Calculated properties

[r2SCAN] monoclinic Hf6P2N (C2/m): optical reflectivity R at 450 nm = 50 %, optical reflectivity R at 550 nm = 50 %, optical reflectivity R at 633 nm = 50 %, optical reflectivity R at 650 nm = 49 %
[r2SCAN] CaPt2SnSb (P21/m): ΔEf = -0.81 eV atom⁻¹
[r2SCAN] tetragonal Pb2EuAtF5 (P4/nmm): nearest-neighbour bond length d(Pb–F) = 2.26 angstrom, nearest-neighbour bond length d(Eu–F) = 2.66 angstrom, nearest-neighbour bond length d(Pb–At) = 3.66 angstrom
[r2SCAN] tetragonal CaNiIrSi2 (I-4m2): Bader partial charge averaged over Ca sites = 1.39 e, Bader partial charge averaged over Ni sites = -0.27 e, Bader partial charge averaged over Ir sites = -1.99 e, Bader partial charge averaged over Si sites = 0.43 e
[r2SCAN] orthorhombic YCoAg (Cmcm): second-order elastic constant C44 = 21.8 GPa, second-order elastic constant C55 = 46.3 GPa, second-order elastic constant C66 = 24.4 GPa
[r2SCAN] orthorhombic Y4In5S13 (Pbam): average QTAIM atomic volume of Y = 15.0 Å^3, average QTAIM atomic volume of In = 16.5 Å^3, average QTAIM atomic volume of S = 26.7 Å^3
[r2SCAN] tetragonal ErRh2Ge2 (I4/mmm): ΔEf = -0.94 eV atom⁻¹
[r2SCAN+rVV10] triclinic Au(SeO3)Br (P-1): Au 5d PDOS per atom integrated over occupied states = 8.9, occupied Au 5d band center relative to the valence band maximum = -3.74 eV, Se 4p PDOS per atom integrated over occupied states = 2.1, occupied Se 4p band center relative to the valence band maximum = -5.30 eV, Br 4p PDOS per atom integrated over occupied states = 5.3, occupied Br 4p band center relative to the valence band maximum = -1.44 eV
[r2SCAN] NiPtIn4 (P4/mmm): real permittivity ε′ at 633 nm = -5.2, imaginary part of the dielectric function at 633 nm = 11
[r2SCAN+rVV10 shifted to the HSE06 gap] monoclinic C17H16BrNO (P2_1): photon energy at which the direct absorption coefficient reaches 1 μm⁻¹ = 3.58 eV, calculated absorption onset relative to the band gap = 0.11 eV, photon energy at which the direct absorption coefficient reaches 10 μm⁻¹ = 4.43 eV, absorption coefficient at 589 nm from direct transitions = 0.00 per μm, ideal solar cell efficiency for a 0.5 μm thick absorber with direct absorption only = 1.0 %
[r2SCAN] tetragonal Rh4AuGa3 (P4/mmm): interband imaginary permittivity ε″ at 3 eV = 14, interband imaginary permittivity ε″ at 5 eV = 5.6
[r2SCAN] tetragonal BeCdSn2P4 (I-4): energy offset between the first and second valence bands = 0.00 eV